compound & symmetry & measured & theory & result \\
\hline
rutile vanadium dioxide & P42/mnm & Curie-Weiss temperature = -720 K (rutile, magnetic susceptibility) & r²SCAN+U & magnetic ordering (Curie) temperature 74 K; magnetic transition temperature from mean-field theory (MFT) 100 K; θCW 100 K; width of the magnon spectrum 99 meV; spin wave stiffness parameter Dsw 83 meV Å²; Aex 1.1 pJ/m \\
orthorhombic As4Ba2Pd5 & Fmmm & - & r²SCAN & formation energy per atom -0.75 eV/atom \\
monoclinic F6IrNa & C2/m & - & r²SCAN & mean atoms-in-molecules (AIM) charge on Na 0.92 e; mean atoms-in-molecules (AIM) charge on Ir 2.55 e; mean atoms-in-molecules (AIM) charge on F -0.58 e \\
triclinic Br3Gd2N & P-1 & - & r²SCAN+rVV10 & C44 21.1 GPa; C55 22.0 GPa; C66 12.5 GPa; C14 -9.3 GPa; C15 2.6 GPa; C16 -0.6 GPa \\